- monoclinic HfO2, defect pair of yttrium incorporated on the hafnium sublattice and fluorine in an interstitial position: PBE0 (remark: the host may rearrange around Y_Hf–F_i(-1); Y_Hf–F_i can rearrange into a lower defect; the host may rearrange around F_i(0); F_i can rearrange into a lower defect) pair binding energy for Y(Hf)¹⁻ + F(i)⁰ ⇌ (Y(Hf)-F(i))¹⁻ (> 0 is attractive) 0.58 eV
- HfO4Zr (Pc), defect pair of aluminum incorporated on the zirconium sublattice and gallium incorporated on the hafnium sublattice, an ordered alloy: HSE pair binding energy for Al(Zr)¹⁻ + Ga(Hf)¹⁻ ⇌ (Al(Zr)-Ga(Hf))²⁻ (> 0 is attractive) 0.14 eV
- m-O2Zr, defect pair of lanthanum incorporated on the zirconium sublattice and silicon incorporated on the zirconium sublattice: HSE (remark: the host may rearrange around La_Zr–Si_Zr(+2); the host may rearrange around La_Zr(+1)) pair binding energy for La(Zr)¹⁺ + Si(Zr)¹⁺ ⇌ (La(Zr)-Si(Zr))²⁺ (> 0 is attractive) 0.82 eV
- corundum (Al2O3), defect pair of carbon incorporated on the aluminum sublattice and zirconium incorporated on the aluminum sublattice: PBE0 (remark: C_Al–Zr_Al(0) has rearranged away from the named sites) pair binding energy for C(Al)¹⁻ + Zr(Al)¹⁺ ⇌ (C(Al)-Zr(Al))⁰ (> 0 is attractive) 2.03 eV
- GaInO4Zn (P2/m), gallium–oxygen divacancy, an ordered alloy: HSE (remark: v_Ga(-2) can rearrange into a lower defect; v_Ga can rearrange into a lower defect) pair binding energy for Vac(Ga)²⁻ + Vac(O)²⁺ ⇌ (Vac(Ga)-Vac(O))⁰ (> 0 is attractive) 2.61 eV
- α-quartz O2Si (P3221), defect pair of nitrogen incorporated on the oxygen sublattice and fluorine in an interstitial position: HSE (remark: N_O–F_i can rearrange into a lower defect; F_i can rearrange into a lower defect) pair binding energy for Fermi energy at mid-gap (> 0 is attractive) 0.71 eV, pair binding energy for Fermi energy at the conduction band edge (> 0 is attractive) -1.10 eV, pair binding energy for neutral defects (> 0 is attractive) 2.70 eV
- 4H-SiC (P63mc), vanadium (V, which isn't a vacancy) on Si's site next to a vacancy of C: r²SCAN pair binding energy for V(Si)⁰ + Vac(C)²⁺ ⇌ (V(Si)-Vac(C))²⁺ (> 0 is attractive) 0.76 eV, pair binding energy for V(Si)⁰ + Vac(C)¹⁺ ⇌ (V(Si)-Vac(C))¹⁺ (> 0 is attractive) 1.98 eV, pair binding energy for V(Si)⁰ + Vac(C)⁰ ⇌ (V(Si)-Vac(C))⁰ (> 0 is attractive) 2.39 eV, pair binding energy for V(Si)¹⁻ + Vac(C)⁰ ⇌ (V(Si)-Vac(C))¹⁻ (> 0 is attractive) 2.90 eV, pair binding energy for V(Si)¹⁻ + Vac(C)¹⁻ ⇌ (V(Si)-Vac(C))²⁻ (> 0 is attractive) 2.79 eV
- beta-Ga2O3 (C2/m), Ca on Ga's site next to Mg on Ga's site: HSE pair binding energy for Fermi energy at mid-gap (> 0 is attractive) -0.46 eV, pair binding energy for Fermi energy at the conduction band edge (> 0 is attractive) -0.46 eV, pair binding energy for neutral defects (> 0 is attractive) 0.18 eV
- OZn, defect pair of sulfur incorporated on the oxygen sublattice and an oxygen vacancy: PBE0 pair binding energy for S(O)⁰ + Vac(O)²⁺ ⇌ (S(O)-Vac(O))²⁺ (> 0 is attractive) 0.13 eV, pair binding energy for S(O)⁰ + Vac(O)⁰ ⇌ (S(O)-Vac(O))⁰ (> 0 is attractive) 0.10 eV